DFT results

Within r2SCAN meta-GGA, SrPdPtGe2 [P4/nmm] is found to have a mean Bader charge (Sr) of 1.42 e, a mean Bader charge (Pd) of -0.58 e, a mean Bader charge (Pt) of -1.21 e and a mean Bader charge (Ge) of 0.19 e.
Within r²SCAN shifted to the HSE06 gap, RuGd$_{2}$LiO$_{6}$ [P2$_{1}$/c] is found to have a refractive index at long wavelengths of 2.32, an electronic permittivity of 5.37, a refractive index at 589 nm of 2.45, a birefringence at long wavelengths of 0.057, a birefringence at 589 nm of 0.061 and an onset of direct absorption at 1 per μm of 2.71 eV.